First-principles data

We ran DFT (r2SCAN) on Fe5Al2 (space group R-3m) and found that its width of hyperbolic range is 0.00 eV.
When MgPt5 (space group Cmmm) is calculated with DFT (r2SCAN), the width of hyperbolic range is 0.00 eV.
We ran DFT (r2SCAN) on Pd4PtBi (space group C2/m) and found that its width of hyperbolic range is 0.00 eV.
We ran DFT (r2SCAN) on Ca3MgIn2 (space group Cmmm) and found that its width of hyperbolic range is 0.00 eV.
When Y2IrZn (space group P2_1/m) is calculated with DFT (r2SCAN), the width of hyperbolic range is 0.00 eV.
When CaNi5P2 (space group Immm) is calculated with DFT (r2SCAN), the width of hyperbolic range is 0.00 eV.
We ran DFT (r2SCAN) on Ta3WMo (space group C2/m) and found that its width of hyperbolic range is 0.00 eV.
When CuAgAl (space group I4mm) is calculated with DFT (r2SCAN), the width of hyperbolic range is 0.00 eV.
We ran DFT (r2SCAN) on MgPt5Ge (space group P4/mmm) and found that its width of hyperbolic range is 0.00 eV.
When Ta10W (space group C2/m) is calculated with DFT (r2SCAN), the width of hyperbolic range is 0.00 eV.
We ran DFT (r2SCAN) on Nb5W2 (space group I4/mmm) and found that its width of hyperbolic range is 0.00 eV.
When MgPdPt2 (space group P4/mmm) is calculated with DFT (r2SCAN), the width of hyperbolic range is 0.00 eV.